{"compound": "Cu2HfS3", "space_group": "P21/m", "method": "r2SCAN with spin–orbit coupling", "remark": "The undoped crystal's own electrons and holes change the coefficient by 10 μV/K or more up to 10¹⁸ per cm³ at 600 K and up to 10¹⁹ at 900 K, and the second set's often at heavier doping and lower temperature too. Those values hang on the gap, and on giving electrons and holes the same relaxation time. r2SCAN usually makes a gap too narrow", "intrinsic Seebeck coefficient at 900 K [μV K⁻¹]": 0}
{"compound": "tetragonal URh2O6", "space_group": "P42/mnm, no. 136", "method": "HSE06 with spin–orbit coupling", "remark": "The electrons are so heavy that they may hop rather than move in bands, which the calculation assumes", "thermoelectric power of the undoped crystal parallel to the a axis at 900 K [μV K⁻¹]": 720, "thermopower S (undoped, c direction, 900 K) [μV K⁻¹]": 1159}
{"compound": "tetragonal SnAg2F6", "space_group": "P42/mnm, no. 136", "method": "r2SCAN with spin–orbit coupling", "remark": "The undoped crystal's own electrons and holes change the coefficient by 10 μV/K or more up to 10¹⁸ per cm³ at 900 K, and the second set's often at heavier doping and lower temperature too. Those values hang on the gap, and on giving electrons and holes the same relaxation time. r2SCAN usually makes a gap too narrow. HSE06 gives these bands a gap of 3.17 eV; The holes are so heavy that they may hop rather than move in bands, which the calculation assumes", "intrinsic Seebeck coefficient at 900 K [μV K⁻¹]": -855}
{"compound": "rhombohedral Sb2Te2Se", "space_group": "R3m, no. 160", "method": "r2SCAN with spin–orbit coupling", "remark": "The undoped crystal's own electrons and holes change the coefficient by 10 μV/K or more up to 10¹⁸ per cm³ at 300 K, up to 10¹⁹ at 600 K and up to 10²⁰ at 900 K, and the second set's often at heavier doping and lower temperature too. Those values hang on the gap, and on giving electrons and holes the same relaxation time. r2SCAN usually makes a gap too narrow. HSE06 gives these bands a gap of 0.28 eV", "intrinsic Seebeck coefficient at 600 K [μV K⁻¹]": 28}
{"compound": "rhombohedral In2Zn2S5", "space_group": "R3m, no. 160", "method": "r2SCAN with spin–orbit coupling", "remark": "The undoped crystal's own electrons and holes change the coefficient by 10 μV/K or more up to 10¹⁹ per cm³ at 600 K and up to 10¹⁹ at 900 K, and the second set's often at heavier doping and lower temperature too. Those values, of which some even have their sign reversed, hang on the gap, and on giving electrons and holes the same relaxation time. r2SCAN usually makes a gap too narrow. HSE06 gives these bands a gap of 0.85 eV", "thermopower S (undoped, c direction, 900 K) [μV K⁻¹]": -286}
{"compound": "hexagonal Al3ScC3", "space_group": "P63/mmc, no. 194", "method": "HSE06 with spin–orbit coupling", "intrinsic Seebeck coefficient at 900 K [μV K⁻¹]": -58}
{"compound": "CdGa4As4Se", "space_group": "R3m", "method": "r2SCAN with spin–orbit coupling", "remark": "The undoped crystal's own electrons and holes change the coefficient by 10 μV/K or more up to 10¹⁸ per cm³ at 900 K, and the second set's often at heavier doping and lower temperature too. Those values hang on the gap, and on giving electrons and holes the same relaxation time. r2SCAN usually makes a gap too narrow. HSE06 gives these bands a gap of 1.04 eV", "intrinsic Seebeck coefficient at room temperature [μV K⁻¹]": -810}
{"compound": "orthorhombic SnGa2Se4", "space_group": "Cccm, no. 66", "method": "HSE06 with spin–orbit coupling", "thermoelectric power of the undoped crystal parallel to the a axis at 900 K [μV K⁻¹]": -686, "intrinsic b-axis thermopower at 900 K [μV K⁻¹]": 262, "thermopower S (undoped, c direction, 900 K) [μV K⁻¹]": 216}
{"compound": "trigonal GeAs4Se7", "space_group": "P-3m1, no. 164", "method": "HSE06 with spin–orbit coupling", "thermopower S (undoped, c direction, 600 K) [μV K⁻¹]": 600, "thermopower S (undoped, c direction, 900 K) [μV K⁻¹]": 334}
{"compound": "monoclinic VSr2N3", "space_group": "C2/c, no. 15", "method": "r2SCAN with spin–orbit coupling", "thermopower S at 900 K (undoped, direction of second-highest electrical conductivity) [μV K⁻¹]": 134}
{"compound": "monoclinic Ba2P7Cl", "space_group": "P21/m, no. 11", "method": "HSE06 with spin–orbit coupling", "intrinsic Seebeck coefficient at 900 K [μV K⁻¹]": 84}
{"compound": "monoclinic SrP3", "space_group": "C2/m, no. 12", "method": "HSE06 with spin–orbit coupling", "intrinsic Seebeck coefficient along the direction of highest electrical conductivity at 600 K [μV K⁻¹]": -5, "intrinsic Seebeck coefficient along the direction of highest electrical conductivity at 900 K [μV K⁻¹]": 7}
{"compound": "tetragonal MgBaAsF", "space_group": "P4/nmm, no. 129", "method": "r2SCAN with spin–orbit coupling", "intrinsic Seebeck coefficient at 900 K [μV K⁻¹]": -444}
{"compound": "orthorhombic LaLiGe2", "space_group": "Pnma, no. 62", "method": "r2SCAN with spin–orbit coupling", "remark": "The undoped crystal's own electrons and holes change the coefficient by 10 μV/K or more up to 10²¹ per cm³ at 300 K, up to 10²¹ at 600 K and up to 10²¹ at 900 K, and the second set's often at heavier doping and lower temperature too. Those values, of which some even have their sign reversed, hang on the overlap, and on giving electrons and holes the same relaxation time. r2SCAN can close a real gap. HSE06 gives these bands no gap", "thermopower S (undoped, c direction, 600 K) [μV K⁻¹]": 7, "thermopower S (undoped, c direction, 900 K) [μV K⁻¹]": -1}
{"compound": "SrSnTa2O7", "space_group": "I-4m2", "method": "HSE06 with spin–orbit coupling", "intrinsic Seebeck coefficient at 600 K [μV K⁻¹]": -495}
{"compound": "tetragonal Ge5Te4Se", "space_group": "I4/mmm, no. 139", "method": "r2SCAN with spin–orbit coupling", "remark": "The undoped crystal's own electrons and holes change the coefficient by 10 μV/K or more up to 10¹⁸ per cm³ at 300 K, up to 10¹⁹ at 600 K and up to 10²⁰ at 900 K, and the second set's often at heavier doping and lower temperature too. Those values hang on the gap, and on giving electrons and holes the same relaxation time. r2SCAN usually makes a gap too narrow. HSE06 gives these bands a gap of 0.25 eV", "intrinsic Seebeck coefficient at 900 K [μV K⁻¹]": 71}
{"compound": "monoclinic GaCa2GeP", "space_group": "P21/m, no. 11", "method": "r2SCAN with spin–orbit coupling", "remark": "The undoped crystal's own electrons and holes change the coefficient by 10 μV/K or more up to 10¹⁹ per cm³ at 300 K, up to 10¹⁹ at 600 K and up to 10²⁰ at 900 K, and the second set's often at heavier doping and lower temperature too. Those values hang on the gap, and on giving electrons and holes the same relaxation time. r2SCAN usually makes a gap too narrow. HSE06 gives these bands a gap of 0.34 eV", "intrinsic Seebeck coefficient along the least conductive principal axis at room temperature [μV K⁻¹]": -10}
{"compound": "rhombohedral As2Te2Se", "space_group": "R-3m, no. 166", "method": "r2SCAN with spin–orbit coupling", "remark": "The undoped crystal's own electrons and holes change the coefficient by 10 μV/K or more up to 10¹⁸ per cm³ at 600 K and up to 10¹⁹ at 900 K, and the second set's often at heavier doping and lower temperature too. Those values, of which some even have their sign reversed, hang on the gap, and on giving electrons and holes the same relaxation time. r2SCAN usually makes a gap too narrow. HSE06 gives these bands a gap of 0.61 eV", "thermopower S (undoped, c direction, 300 K) [μV K⁻¹]": 502}
{"compound": "tetragonal ZrGeTe", "space_group": "P4/nmm, no. 129", "method": "HSE06 with spin–orbit coupling", "thermoelectric power of the undoped crystal parallel to the a axis at room temperature [μV K⁻¹]": 2, "thermoelectric power of the undoped crystal parallel to the a axis at 600 K [μV K⁻¹]": 1, "thermoelectric power of the undoped crystal parallel to the a axis at 900 K [μV K⁻¹]": 3}
{"compound": "trigonal Sb4SiTe7", "space_group": "P-3m1, no. 164", "method": "HSE06 with spin–orbit coupling", "intrinsic Seebeck coefficient at room temperature [μV K⁻¹]": 43, "intrinsic Seebeck coefficient at 900 K [μV K⁻¹]": 62}
{"compound": "orthorhombic AuLaBaSe2S", "space_group": "Cmcm, no. 63", "method": "HSE06 with spin–orbit coupling", "thermoelectric power of the undoped crystal parallel to the a axis at 900 K [μV K⁻¹]": -329, "intrinsic b-axis thermopower at 900 K [μV K⁻¹]": 5, "thermopower S (undoped, c direction, 900 K) [μV K⁻¹]": -290}
{"compound": "trigonal Bi4As2S3", "space_group": "P-3m1, no. 164", "method": "HSE06 with spin–orbit coupling", "thermoelectric power of the undoped crystal parallel to the a axis at 900 K [μV K⁻¹]": 12}
{"compound": "hexagonal AlNb4C3", "space_group": "P63/mmc, no. 194", "method": "HSE06 with spin–orbit coupling", "intrinsic Seebeck coefficient at room temperature [μV K⁻¹]": -14, "intrinsic Seebeck coefficient at 600 K [μV K⁻¹]": -27, "intrinsic Seebeck coefficient at 900 K [μV K⁻¹]": -38}
{"compound": "rhombohedral SmKTe2", "space_group": "R-3m, no. 166", "method": "r2SCAN with spin–orbit coupling", "thermoelectric power of the undoped crystal parallel to the a axis at 600 K [μV K⁻¹]": 88}
{"compound": "monoclinic Ba2GeAs2", "space_group": "P21/c, no. 14", "method": "r2SCAN with spin–orbit coupling", "remark": "The undoped crystal's own electrons and holes change the coefficient by 10 μV/K or more up to 10¹⁸ per cm³ at 600 K and up to 10¹⁹ at 900 K, and the second set's often at heavier doping and lower temperature too. Those values, of which some even have their sign reversed, hang on the gap, and on giving electrons and holes the same relaxation time. r2SCAN usually makes a gap too narrow. HSE06 gives these bands a gap of 0.91 eV", "intrinsic Seebeck coefficient along the least conductive principal axis at room temperature [μV K⁻¹]": 934}
{"compound": "orthorhombic Zn2Cd3TeSe4", "space_group": "Imm2, no. 44", "method": "HSE06 with spin–orbit coupling", "intrinsic Seebeck coefficient at 600 K [μV K⁻¹]": -612}
{"compound": "rhombohedral NbNaN2", "space_group": "R-3m, no. 166", "method": "r2SCAN with spin–orbit coupling", "thermopower S (undoped, c direction, 600 K) [μV K⁻¹]": -889}
{"compound": "monoclinic FeAs4", "space_group": "C2/m, no. 12", "method": "HSE06 with spin–orbit coupling", "intrinsic Seebeck coefficient along the least conductive principal axis at room temperature [μV K⁻¹]": -155, "intrinsic Seebeck coefficient along the least conductive principal axis at 600 K [μV K⁻¹]": 280, "intrinsic Seebeck coefficient along the least conductive principal axis at 900 K [μV K⁻¹]": 230}
{"compound": "tetragonal Ba5Sb3F", "space_group": "I4/mcm, no. 140", "method": "r2SCAN with spin–orbit coupling", "remark": "The undoped crystal's own electrons and holes change the coefficient by 10 μV/K or more up to 10¹⁸ per cm³ at 900 K, and the second set's often at heavier doping and lower temperature too. Those values hang on the gap, and on giving electrons and holes the same relaxation time. r2SCAN usually makes a gap too narrow. HSE06 gives these bands a gap of 0.95 eV", "thermoelectric power of the undoped crystal parallel to the a axis at 900 K [μV K⁻¹]": 17}
{"compound": "orthorhombic Sn3O4", "space_group": "Pbam, no. 55", "method": "HSE06 with spin–orbit coupling", "intrinsic b-axis thermopower at 900 K [μV K⁻¹]": 7}
{"compound": "hexagonal Sn3Rh9Y3Si2", "space_group": "P-62m, no. 189", "method": "HSE06 with spin–orbit coupling", "thermoelectric power of the undoped crystal parallel to the a axis at room temperature [μV K⁻¹]": 4, "thermoelectric power of the undoped crystal parallel to the a axis at 600 K [μV K⁻¹]": 4, "thermoelectric power of the undoped crystal parallel to the a axis at 900 K [μV K⁻¹]": 4, "thermopower S (undoped, c direction, 300 K) [μV K⁻¹]": -6, "thermopower S (undoped, c direction, 600 K) [μV K⁻¹]": -11}
{"compound": "monoclinic In2ZnAg2S5", "space_group": "Cm, no. 8", "method": "r2SCAN with spin–orbit coupling", "remark": "The undoped crystal's own electrons and holes change the coefficient by 10 μV/K or more up to 10¹⁸ per cm³ at 600 K and up to 10¹⁹ at 900 K, and the second set's often at heavier doping and lower temperature too. Those values, of which some even have their sign reversed, hang on the gap, and on giving electrons and holes the same relaxation time. r2SCAN usually makes a gap too narrow. HSE06 gives these bands a gap of 1.25 eV", "intrinsic Seebeck coefficient at room temperature [μV K⁻¹]": -650}